When Hf₂O₈SnZr (Pm) is calculated with r2SCAN, the electron effective mass is 0.57 electron masses.